vdW-DF-cx predicts that WTiS2Se2 in P3m1 (P = 3 GPa) has a volume of 18.3 Å³ per atom.